Computed values

formula, functional, remark, result
COOH_ads → CO₂_ads + H_ads on aluminum-terminated theta-phase CuAl₂(001), harmonic transition-state theory on r²SCAN+rVV10//rev-vdW-DF2, the same calculation in rev-vdW-DF2 missed its lab check on barriers, "lg(k_fwd/s⁻¹) at 200 °C 3.7; lg(k_fwd/s⁻¹) at 300 °C 5.3; lg(k_fwd/s⁻¹) at 400 °C 6.4; log10 of the site-normalized backward rate constant in s⁻¹ at unit coverages, 300 °C -2.6"
conversion of adsorbed Mo(NH₂)I₂ to adsorbed Mo(HI)(NH)I on Mo/N-terminated β-Mo₂N(001), harmonic transition-state theory on rev-vdW-DF2, "this method missed its lab check on barriers; the program warned about an electronic state; the barrier may be far too high, as the path may not begin at the reactant's lowest pose; only an estimate, as no saddle converged", lg(k_fwd/s⁻¹) at 200 °C -13.3; lg(k_fwd/s⁻¹) at 300 °C -8.5; lg(k_fwd/s⁻¹) at 400 °C -5.1; lg(k_rev/s⁻¹) at 300 °C 7.9
the reaction cyclo[C(CH(CH2)(CH3))CHCHC(CH3)CHCH]* → cyclo[C(C(CH2)(CH3))CHCHC(CH3)CHCH]* + H* on Ru(10-15), harmonic transition-state theory on r²SCAN+rVV10//rev-vdW-DF2, the same calculation in rev-vdW-DF2 missed its lab check on barriers, "lg(k_fwd/s⁻¹) at 200 °C 10.0; lg(k_fwd/s⁻¹) at 300 °C 10.5; lg(k_fwd/s⁻¹) at 400 °C 10.8; log10 of the site-normalized backward rate constant in s⁻¹ at unit coverages, 300 °C 2.9"
C₂H₄* → 2 CH₂* on Mo(111), harmonic transition-state theory on RPBE//rev-vdW-DF2, -, "lg(k_fwd/s⁻¹) at 200 °C 2.7; lg(k_fwd/s⁻¹) at 300 °C 4.5; lg(k_fwd/s⁻¹) at 400 °C 5.8; log10 of the site-normalized backward rate constant in s⁻¹ at unit coverages, 300 °C 4.4; log10 γ at 300 °C, γ = reaction probability per gas-surface collision -5.1"
dissociation of adsorbed CH₃CHOH into adsorbed CH₂CHOH and H on Rh(111), harmonic transition-state theory on r²SCAN+rVV10//rev-vdW-DF2, the same calculation in rev-vdW-DF2 missed its lab check on barriers; the slab's lower magnetic state isn't used, "lg(k_fwd/s⁻¹) at 200 °C 8.7; lg(k_fwd/s⁻¹) at 300 °C 9.4; lg(k_fwd/s⁻¹) at 400 °C 9.9; log10 of the site-normalized backward rate constant in s⁻¹ at unit coverages, 300 °C 6.4"
elementary step SiH₂I₂* → SiHI₂* + H* over the silicon-terminated (021) facet of C49-phase TiSi₂ (axis convention a < c < b), harmonic transition-state theory on rev-vdW-DF2, this method missed its lab check on barriers; it probably has a faster way to split; the saddle is mainly another motion than the bond's breaking; further bonds break past the saddle, "lg(k_fwd/s⁻¹) at 200 °C 10.9; lg(k_fwd/s⁻¹) at 300 °C 11.2; lg(k_fwd/s⁻¹) at 400 °C 11.3; log10 γ at 300 °C, γ = reaction probability per gas-surface collision -1.7"
the reaction CCHCH2CHC* + O* → CCHCHCHC* + OH* on Ir(111), harmonic transition-state theory on optB88-vdW//rev-vdW-DF2, the same calculation in rev-vdW-DF2 missed its lab check on barriers; a much lower path may exist, "log₁₀(k_1/s⁻¹), forward step, per site with θ = 1 for each adsorbed reactant, T = 200 °C 0.9; log₁₀(k_1/s⁻¹), forward step, per site with θ = 1 for each adsorbed reactant, T = 300 °C 3.1; log₁₀(k_1/s⁻¹), forward step, per site with θ = 1 for each adsorbed reactant, T = 400 °C 4.6; log10 of the site-normalized backward rate constant in s⁻¹ at unit coverages, 300 °C 4.6"
bond scission of adsorbed CH₃OH that gives CH₃* and OH* on the Si-terminated (110) surface of Mo₃Si, harmonic transition-state theory on r²SCAN+rVV10//rev-vdW-DF2, the same calculation in rev-vdW-DF2 missed its lab check on barriers, "lg(k_fwd/s⁻¹) at 200 °C -2.4; lg(k_fwd/s⁻¹) at 300 °C 0.4; lg(k_fwd/s⁻¹) at 400 °C 2.3; log10 of the site-normalized backward rate constant in s⁻¹ at unit coverages, 300 °C -11.1; log10 γ at 300 °C, γ = reaction probability per gas-surface collision -9.2"
the reaction CH3NCH2* → CH2NCH2* + H* on Cu(111), harmonic transition-state theory on rev-vdW-DF2, this method missed its lab check on barriers, "lg(k_fwd/s⁻¹) at 200 °C 1.7; lg(k_fwd/s⁻¹) at 300 °C 3.5; lg(k_fwd/s⁻¹) at 400 °C 4.7; log10 of the site-normalized backward rate constant in s⁻¹ at unit coverages, 300 °C 8.2; log10 γ at 300 °C, γ = reaction probability per gas-surface collision -6.7"